DFT results

According to rev-vdW-DF2, the CH₂C adsorbate on Co(0001) has a shortest interfacial C–Co bond, adsorbate C to surface Co of 1.87 Å, a carbon–carbon bond length in the adsorbate of 1.39 Å and a longest carbon-hydrogen bond length in the adsorbate of 1.10 Å.

According to rev-vdW-DF2, CNH/CoAl(110) with mixed Al/Co termination has a shortest interfacial C–Co bond, adsorbate C to surface Co of 1.75 Å, a shortest interfacial C–Al bond, adsorbate C to surface Al of 2.50 Å, a shortest interfacial N–Co bond, adsorbate N to surface Co of 2.11 Å, a d(C–N) in the adsorbate of 1.26 Å and a d(N–H) in the adsorbate of 1.02 Å.